First-principles data

Crystal  Symmetry  Case  Theory  Density of states within about 0.4 eV of the Fermi level [states/eV per atom]
W3Al  Immm  -  GGA-PBE  0.623
MoTiTe4  -  Bi-on-Ti substitution in a sheet, doped with 25% bismuth  GGA-PBEsol  0.613